Calculated properties

| compound | space group | case | method | result |
|---|---|---|---|---|
| ordered GaP0.8Sb0.2 | Imm2 | (100) facet, film 8.0 angstroms in thickness | HSE06@PBE | calculated band gap 1.8 eV |
| WCo2 | Fd-3m | - | PBEsol | atomic volume 12 Å³/atom |